Li4(BH4)(NH2)3 (I213) | r2SCAN | average volume of lithium atoms by Bader partitioning 3.3 Å³ | average volume of boron atoms by Bader partitioning 3.6 Å³ | average volume of nitrogen atoms by Bader partitioning 19.6 Å³ | average volume of hydrogen atoms by Bader partitioning 6.8 Å³
C2H3CdCl2N3S (P21/c) | r2SCAN+rVV10 | average volume of cadmium atoms by Bader partitioning 15.6 Å³ | average volume of carbon atoms by Bader partitioning 8.2 Å³ | average volume of nitrogen atoms by Bader partitioning 14.0 Å³ | average volume of hydrogen atoms by Bader partitioning 4.2 Å³ | average volume of sulfur atoms by Bader partitioning 22.8 Å³ | average volume of chlorine atoms by Bader partitioning 30.5 Å³
CaLa2Cu9 (R-3m) | r2SCAN | average volume of calcium atoms by Bader partitioning 13.3 Å³ | average volume of lanthanum atoms by Bader partitioning 21.4 Å³ | average volume of copper atoms by Bader partitioning 15.7 Å³
AgTaO3 (Pnma) | r2SCAN | average volume of silver atoms by Bader partitioning 16.4 Å³ | average volume of tantalum atoms by Bader partitioning 8.8 Å³ | average volume of oxygen atoms by Bader partitioning 11.8 Å³
V2Pt9Ga (P4/mmm) | r2SCAN | average volume of vanadium atoms by Bader partitioning 9.1 Å³ | average volume of platinum atoms by Bader partitioning 16.6 Å³ | average volume of gallium atoms by Bader partitioning 10.6 Å³
Y4Zn2InAl (R-3m) | r2SCAN | average volume of yttrium atoms by Bader partitioning 17.9 Å³ | average volume of zinc atoms by Bader partitioning 26.4 Å³ | average volume of indium atoms by Bader partitioning 35.1 Å³ | average volume of aluminum atoms by Bader partitioning 31.8 Å³
C12H14CuN4O5 (C2) | r2SCAN+rVV10 | average volume of copper atoms by Bader partitioning 10.4 Å³ | average volume of carbon atoms by Bader partitioning 9.4 Å³ | average volume of oxygen atoms by Bader partitioning 15.9 Å³ | average volume of nitrogen atoms by Bader partitioning 14.5 Å³ | average volume of hydrogen atoms by Bader partitioning 4.6 Å³
C14H28Cu2O20 (P-1) | r2SCAN+rVV10 | average volume of copper atoms by Bader partitioning 10.4 Å³ | average volume of hydrogen atoms by Bader partitioning 2.3 Å³ | average volume of carbon atoms by Bader partitioning 8.1 Å³ | average volume of oxygen atoms by Bader partitioning 16.1 Å³
CaAg3Ga2 (Cmmm) | r2SCAN | average volume of calcium atoms by Bader partitioning 14.7 Å³ | average volume of silver atoms by Bader partitioning 21.3 Å³ | average volume of gallium atoms by Bader partitioning 19.2 Å³
Sr2Pt3ZnGe4 (P-4m2) | r2SCAN | average volume of strontium atoms by Bader partitioning 17.8 Å³ | average volume of platinum atoms by Bader partitioning 24.9 Å³ | average volume of zinc atoms by Bader partitioning 15.7 Å³ | average volume of germanium atoms by Bader partitioning 17.9 Å³
SrCa2Zn2Si2 (R-3m) | r2SCAN+rVV10 | average volume of strontium atoms by Bader partitioning 19.7 Å³ | average volume of calcium atoms by Bader partitioning 28.4 Å³ | average volume of zinc atoms by Bader partitioning 22.2 Å³ | average volume of silicon atoms by Bader partitioning 30.6 Å³
LaAg5Ga2 (Immm) | r2SCAN | average volume of lanthanum atoms by Bader partitioning 24.0 Å³ | average volume of silver atoms by Bader partitioning 20.5 Å³ | average volume of gallium atoms by Bader partitioning 17.1 Å³
Sc4Pd2Zn (R-3m) | r2SCAN | average volume of scandium atoms by Bader partitioning 12.7 Å³ | average volume of palladium atoms by Bader partitioning 33.6 Å³ | average volume of zinc atoms by Bader partitioning 21.1 Å³
Rb4ScNp3S8 (R-3m) | r2SCAN+rVV10 | average volume of rubidium atoms by Bader partitioning 27.4 Å³ | average volume of scandium atoms by Bader partitioning 10.9 Å³ | average volume of neptunium atoms by Bader partitioning 21.2 Å³ | average volume of sulfur atoms by Bader partitioning 31.9 Å³
CaPd3Cu2 (P6/mmm) | r2SCAN | average volume of calcium atoms by Bader partitioning 13.9 Å³ | average volume of palladium atoms by Bader partitioning 19.8 Å³ | average volume of copper atoms by Bader partitioning 13.8 Å³
RaH2SiP4O14 (P-1) | r2SCAN | average volume of radium atoms by Bader partitioning 29.2 Å³ | average volume of hydrogen atoms by Bader partitioning 1.3 Å³ | average volume of silicon atoms by Bader partitioning 2.4 Å³ | average volume of phosphorus atoms by Bader partitioning 2.8 Å³ | average volume of oxygen atoms by Bader partitioning 15.4 Å³